Computed values

With rev-vdW-DF2, we obtain for Br in place of one Al atom in the top plane of the Al/Rh-terminated RhAl(110) surface (Br relaxes off the site) (remark: this method missed its lab check on pure metals) an incorporation energy of Br in place of Al (Br supplied by gaseous HBr minus ½ H₂, displaced atom going to crystalline Al) of 1.06 eV and an energy of segregation from the corresponding site 4.3 Å deep to this site (negative if favorable) of -4.79 eV.

With r2SCAN+rVV10 on rescaled rev-vdW-DF2 geometries, we obtain for Sn-substituted NiSi₂(111) (Si-terminated, one Si → Sn, site depth 4.6 Å) (remark: the same calculation in rev-vdW-DF2 missed its lab check on pure metals) a substitutional energy of Sn at the Si site (reference states: crystalline α-Sn and Si) of 1.40 eV.

With RPBE on rescaled rev-vdW-DF2 geometries, we obtain for F in place of one Ti atom 0.2 Å below the Si/Ti-terminated Ti5Si3(0001) surface (F relaxes off the site) (remark: the same calculation in rev-vdW-DF2 missed its lab check on pure metals) an incorporation energy of F in place of Ti (F supplied by gaseous HF minus ½ H₂, displaced atom going to crystalline Ti) of -0.27 eV and an energy of segregation from the corresponding site 5.1 Å deep to this site (negative if favorable) of -2.22 eV.

With BEEF-vdW on rescaled rev-vdW-DF2 geometries, we obtain for a single Al-for-Mo substitution 4.6 Å deep in the Si-terminated (101̄1) slab of hexagonal MoSi₂ (remark: the same calculation in rev-vdW-DF2 missed its lab check on pure metals) a ΔE_sub (Al from Al(s), Mo to Mo(s)) of 2.95 eV.

Calculations on Al in place of one Rh atom 4.0 Å below the Rh(110) surface with rev-vdW-DF2 (remark: this method missed its lab check on pure metals) yield a ΔE_sub (Al from Al(s), Rh to Rh(s)) of -1.91 eV.

With r2SCAN+rVV10 on rescaled rev-vdW-DF2 geometries, we obtain for Al in place of one Ir atom 1.8 Å below the Ir(100) surface (remark: the same calculation in rev-vdW-DF2 missed its lab check on pure metals; the real surface reconstructs, unlike this one) a ΔE_sub (Al from Al(s), Ir to Ir(s)) of -1.69 eV and an energy of segregation from the corresponding site 3.8 Å deep to this site (negative if favorable) of -0.25 eV.

With RPBE on rescaled rev-vdW-DF2 geometries, we obtain for the W_Si defect 4.2 Å beneath the Si-terminated MnP-type RhSi(011) surface (b < a < c setting) (remark: the same calculation in rev-vdW-DF2 missed its lab check on pure metals; a whole plane shifted sideways, so it may depend on the slab's size) a ΔE_sub (W from W(s), Si to Si(s)) of 3.30 eV.

With rev-vdW-DF2, we obtain for a substitutional P impurity at a lattice site 3.0 Å beneath the (100) surface of Mo (remark: this method missed its lab check on pure metals) an E_form(P_Mo) with respect to PH₃(g) − 3/2 H₂(g) and solid Mo of -0.42 eV and an energy of segregation from the corresponding site 4.6 Å deep to this site (negative if favorable) of -0.52 eV.

Calculations on a single Zn_Si defect 4.4 Å beneath the Si-terminated (111) surface of C54-TiSi₂ (lattice parameters a < b < c) with BEEF-vdW on rescaled rev-vdW-DF2 geometries (remark: the same calculation in rev-vdW-DF2 missed its lab check on pure metals; the clean surface is partly reconstructed) yield a ΔE_sub (Zn from Zn(s), Si to Si(s)) of 0.95 eV.

Calculations on Al in place of one Pd atom 4.5 Å below the Pd(111) surface with rev-vdW-DF2 (remark: this method missed its lab check on pure metals) yield a ΔE_sub (Al from Al(s), Pd to Pd(s)) of -2.85 eV.

With BEEF-vdW on rescaled rev-vdW-DF2 geometries, we obtain for a substitutional B impurity at a lattice site 4.6 Å beneath the (101̄0) surface of Ru (remark: the same calculation in rev-vdW-DF2 missed its lab check on pure metals) an E_form(B_Ru) with respect to BH₃(g) − 3/2 H₂(g) and solid Ru of 1.09 eV.

With r2SCAN, we obtain for Rh on Ti's site in amorphous TiN (mean over sites) (remark: not checked against measurements; a learned potential made the glass) an E_sub (vs. bulk Rh and bulk Ti) of 2.92 eV.